Compound, Symmetry, Case, Method, Remark, Result
wurtzite-structure AlN containing 12.5 at.% lithium and 25 at.% hafnium relative to total cations, -, "stress-free, single Al30Hf12Li6N48 special quasirandom structure, collective polarization reversal through the hexagonal-BN-like intermediate", r2SCAN+rVV10, -, mean anion displacement relative to the cations 0.956 Å; mean effective charge of an anion over its switching displacement -3.03 e
"Si(111), with one H on each top Si atom", -, "etch step (*Si)GeH2Cl + H(g) → *Si• + GeH3Cl(g) (H• breaking the last Ge-Si back bond, from the Ge side), 1.15 nm² cell", RPBE//r2SCAN+rVV10, "r2SCAN+rVV10 missed its lab check on barriers; for an etchant aimed at that atom, though a free one may go elsewhere; no saddle was found; semilocal DFT tends to lower or remove radicals' barriers", "ΔE_overall (maximum of later-state minus earlier-state energy, incl. desorption) 0.00 eV"
PbF2 in its bulk form, Fm-3m, etch reaction PbF2(s) + 2 HCOOH(g) → Pb(HCOO)2(g) + 2 HF(g), rev-vdW-DF2//r2SCAN+rVV10, only r2SCAN+rVV10 has a lab check's verdict, "overall reaction energy, normalised to the number of atoms removed 1.92 eV"
the aqueous cleavage of the Si-O bond of Si(OSiH3)2F-OSiH3 (a cluster model of SiO2) by F⁻, -, "3 further explicit waters, etchant at 1 mol/L, associative path", DLPNO-CCSD(T)/CBS//B3LYP-D4 plus ωB97M-V/SMD solvation, "this method missed its lab check; rough, as its top isn't a saddle", Gibbs free energy barrier at 25 °C (largest rise from the reactants or any preceding minimum) 78.5 kJ mol⁻¹; log10 of the Eyring rate constant per bond (s⁻¹) at 25 °C and 1 M etchant -1.0
the reaction Zr(CH3O)(MeCp)* → Zr(CH3O)* + (MeCp)* on Al-terminated D023-ZrAl3(110), -, -, r2SCAN+rVV10//rev-vdW-DF2, this method puts whole depositions too far uphill, "reaction energy relative to isolated adsorbed species, without coadsorbate interactions 1.55 eV"
wurtzite zinc(II) oxide, "P63mc, hexagonal", "Ag–Mg defect pair (Ag_Zn–Mg_Zn), charge 0, spin 1/2, about C1 symmetry, nucleus: O with 3 Zn at 1.94 Å and 1 Ag at 2.29 Å, 2.29 Å from the atom with the most spin", DD-PBE0 on HSE06 geometries, -, isotropic hyperfine parameter a for ¹⁷O -10.8 MHz; anisotropic ¹⁷O hyperfine coupling constant b (A∥ = a + 2b) -10.3 MHz; CQ(¹⁷O) 1.06 MHz; integrated spin magnetization in the atom's Voronoi volume 0.058 electrons
La2Si2O7 glass, -, one Ne atom, transition-state theory on r2SCAN+rVV10, "not checked against measurements; a learned potential made the glass; uncertain by an order of magnitude or more; a real film may be far more permeable; in some cells the energy may include a settling of the glass, or the top is approximate, as no saddle converged, or the gas only turns or shifts at the saddle", "log10 permeability in mol/(m s Pa) at 25 °C (dilute-gas limit, median of 5 cells) -37.5; log10 permeability in mol/(m s Pa) at 200 °C (dilute-gas limit, median of 5 cells) -28.7; log10 permeability in mol/(m s Pa) at 400 °C (dilute-gas limit, median of 5 cells) -24.2; log10 permeability in mol/(m s Pa) at 900 °C (dilute-gas limit, median of 5 cells) -19.8"
MgZn3Se4, P-43m, "Bi on Mg's site, an ordered alloy, in the growth that favours it most, with chemical potentials relative to the elements of 0 eV for Bi and -2.23 eV for Mg", r2SCAN with HSE06 band edges + a polaron self-interaction correction, not checked against measurements, E_form at the VBM (q = 0) 1.82 eV